Within GGA-PBEsol, the band of the bend of SiH bonded to three Si (6 modes per cell) at the reacting site before the step Si-H* + Hf(NEtMe)4 → Si-Hf(NEtMe)3* + HNEtMe on Si(100)-(2×1):H with one H bonded to each Si of every dimer (1.2 nm² cell) is found to have an intensity-weighted band center in the harmonic approximation of 582 cm⁻¹. Within GGA-PBEsol, the band of the Si-O stretch of OH bonded to Si (mixed with the bend of OH bonded to Si; motion of the slab's own bonds; 4 modes per cell) at the reacting site before the step O-H* + SiH2I2 → O-SiH2I* + HI on α-cristobalite SiO2(101) with a single-silanol density of 4.9 nm⁻² (1.6 nm² cell) (remark: such values missed their lab check in r2SCAN+rVV10) is found to have an intensity-weighted band center in the harmonic approximation of 905 cm⁻¹.